Simulation summary

* rock-salt neptunium arsenide, (001)-oriented surface, 11.4 Å film: PBEsol+SOC density of states within about 0.2 eV of the Fermi level 2.903 states/eV per atom, largest spin moment on one atom 3.252 μB, largest orbital moment on one atom, in size 3.789 μB
* YPtP [P-6m2, #187], (11-20)-oriented surface, 8.2 Å film: DFT-LDA density of states within about 0.2 eV of the Fermi level 0.376 states/eV per atom
* ZrPd2In [Fm-3m, #225], (110)-oriented surface, 4.6 Å film: MS-PBEl density of states within about 0.2 eV of the Fermi level 0.731 states/eV per atom
* In3Ga2Sn2 [C2/m, #12], (100)-oriented surface, 10.2 Å film: r2SCAN meta-GGA (remark: doubtful) density of states within about 0.2 eV of the Fermi level 0.404 states/eV per atom
* Nb4CrN5 [I4/m, #87], (001)-oriented surface, 4.3 Å film: r2SCAN+rVV10 density of states within about 0.2 eV of the Fermi level 0.383 states/eV per atom, spin polarisation near the Fermi level -10.47 %, largest spin moment on one atom 3.070 μB
* Pt2CuIn [I4/mmm, #139], (100)-oriented surface, 8.1 Å film: BLYP density of states within about 0.2 eV of the Fermi level 0.419 states/eV per atom
* HfTa2Nb2C5 [C2/m], (001) surface, 10.0 Å film: HSE06 hybrid DFT density of states within about 0.2 eV of the Fermi level 0.208 states/eV per atom
* dihafnium silicide [P-62m, #189], (10-10)-oriented surface, 6.3 Å film: vdW-DF2 density of states within about 0.2 eV of the Fermi level 1.363 states/eV per atom
* Rh2In2Sn, (10-10) film, about 8 Å thick (on the ordered crystal's own axes): HSE06 hybrid DFT density of states within about 0.2 eV of the Fermi level 0.396 states/eV per atom
* LiMnIrO6 [P312, #149]: r2SCAN meta-GGA (remark: doubtful) density of states within about 0.2 eV of the Fermi level 0.385 states/eV per atom, spin polarisation near the Fermi level -97.54 %, largest spin moment on one atom 2.461 μB
* Pd7Cu5, (100) film, about 7 Å thick ({10-10} on the underlying hexagonal axes), with Ni for the outermost Cu: DFT (PBEsol) density of states within about 0.2 eV of the Fermi level 1.383 states/eV per atom, spin polarisation near the Fermi level -37.88 %, largest spin moment on one atom 0.863 μB
* NiBiSe, (001) film, about 9 Å thick: BEEF-vdW density of states within about 0.2 eV of the Fermi level 0.512 states/eV per atom
* SrCu2In5 [C2/m, #12], (001)-oriented surface, 8.1 Å film: DFT-LDA density of states within about 0.2 eV of the Fermi level 0.430 states/eV per atom
* VW8 [I4/mmm, #139], (110)-oriented surface, 19.9 Å film: r2SCAN+rVV10 (remark: doubtful) density of states within about 0.2 eV of the Fermi level 0.534 states/eV per atom
* Zr2Ta3Ir [P6_3/mmc, #194], (10-10)-oriented surface, 9.5 Å film: HSE06 hybrid DFT density of states within about 0.2 eV of the Fermi level 0.899 states/eV per atom
* BaPd2Ag4 [I4/mmm, #139]: r2SCAN+SOC density of states within about 0.2 eV of the Fermi level 0.310 states/eV per atom
* Pd5Au2Zn2 [C2/m], (010) surface, 6.0 Å film: HISS density of states within about 0.2 eV of the Fermi level 0.260 states/eV per atom
* Y2PtAl [P4/mmm]: r2SCAN+D3(BJ)+SOC density of states within about 0.2 eV of the Fermi level 0.362 states/eV per atom, mean Fermi velocity 5.384 10⁵ m/s
* Ti2Ir [I4/mmm], (100) surface, 7.6 Å film: DFT (PBEsol) density of states within about 0.2 eV of the Fermi level 1.093 states/eV per atom
* FrCuAs [C2/m], (010) surface, 8.3 Å film: r2SCAN meta-GGA density of states within about 0.2 eV of the Fermi level 0.951 states/eV per atom
* Sc4Zr [I4/m, #87], (110)-oriented surface, 15.2 Å film: HSE06 hybrid DFT density of states within about 0.2 eV of the Fermi level 0.922 states/eV per atom
* PdNiCu2 [R-3m, #166], (11-20)-oriented surface, 7.8 Å film: DFT-LDA density of states within about 0.2 eV of the Fermi level 1.018 states/eV per atom, spin polarisation near the Fermi level -38.45 %, largest spin moment on one atom 0.466 μB
* NbMo6 [R-3m, #166], (0001)-oriented surface, 19.1 Å film: r2SCAN meta-GGA density of states within about 0.2 eV of the Fermi level 0.648 states/eV per atom
* Sr2Ni3 [P-3m1, #164]: r2SCAN+rVV10 density of states within about 0.2 eV of the Fermi level 0.804 states/eV per atom